Calculated properties

r²SCAN+rVV10 run on KTi3Sb4Te (P6/mmm) finished: magnetic moment per atom = 0.00 Bohr magnetons per atom
r²SCAN+rVV10 run on As2S3 (Ia-3) finished: magnetic moment per atom = 0.00 Bohr magnetons per atom
r²SCAN run on Mg2S2Br3 (P-1) finished: magnetic moment per atom = 0.00 Bohr magnetons per atom
r²SCAN run on yttrium copper magnesium sulfide (YCuMgS3) (Pnma) finished: magnetic moment per atom = 0.00 Bohr magnetons per atom
r²SCAN run on titanium gallium nitride (Ti3GaN) (Cmcm) finished: magnetic moment per atom = 0.00 Bohr magnetons per atom
r²SCAN run on hafnium lead carbide (Hf3PbC2) (P63/mmc) finished: magnetic moment per atom = 0.00 Bohr magnetons per atom
GGA-PBEsol run on intermetallic Hf2Ni2Sn (P42/mnm) finished: magnetic moment per atom = 0.00 Bohr magnetons per atom
GGA-PBEsol run on HgZr4N3 (P63/mmc) finished: magnetic moment per atom = 0.00 Bohr magnetons per atom
r²SCAN+D4 run on Si5S2 (P-4m2) finished: magnetic moment per atom = 0.00 Bohr magnetons per atom
r²SCAN run on aluminum titanium nitride (Al3TiN4) (Pmn21) finished: magnetic moment per atom = 0.00 Bohr magnetons per atom
r²SCAN run on BeInGeN3 (Cc) finished: magnetic moment per atom = 0.00 Bohr magnetons per atom
r²SCAN run on silver magnesium aluminum oxide (Ag8MgAl7O16) (R-3m) (remark: the magnetic order is undecided) finished: magnetic moment per atom = 0.03 Bohr magnetons per atom
HSEsol run on MgB2Se4 (I-4) finished: magnetic moment per atom = 0.00 Bohr magnetons per atom
r²SCAN0 run on Ba7Ca16HgBr48 (P-31m) finished: magnetic moment per atom = 0.00 Bohr magnetons per atom
r²SCAN run on intermetallic LiMgAl (Fddd) finished: magnetic moment per atom = 0.00 Bohr magnetons per atom
r²SCAN+rVV10 run on platinum copper germanide (Pt3Cu6Ge) (Cmmm) finished: magnetic moment per atom = 0.00 Bohr magnetons per atom
r²SCAN run on potassium scandium hafnium nitride (KSc3Hf2N6) (P-3m1) finished: magnetic moment per atom = 0.00 Bohr magnetons per atom
rev-vdW-DF2 run on (C2F4)5(C2IF3) (P1) finished: magnetic moment per atom = 0.00 Bohr magnetons per atom
r²SCAN run on Li11Ti24N36 (P2/m) finished: magnetic moment per atom = 0.00 Bohr magnetons per atom
r²SCAN+rVV10 run on potassium magnesium hafnium fluoride (KMgHfF7) (Cmcm) finished: magnetic moment per atom = 0.00 Bohr magnetons per atom
r²SCAN run on Zr3NbMoMnGe3 (Imm2) finished: magnetic moment per atom = 0.01 Bohr magnetons per atom
r²SCAN+rVV10 run on SrBiO2Cl (Cmcm) finished: magnetic moment per atom = 0.00 Bohr magnetons per atom
r²SCAN run on intermetallic Zr6Pd7Sn10 (C222) finished: magnetic moment per atom = 0.00 Bohr magnetons per atom
r²SCAN run on calcium ruthenium oxide (Ca2RuO4) (Pbca) finished: magnetic moment per atom = 0.00 Bohr magnetons per atom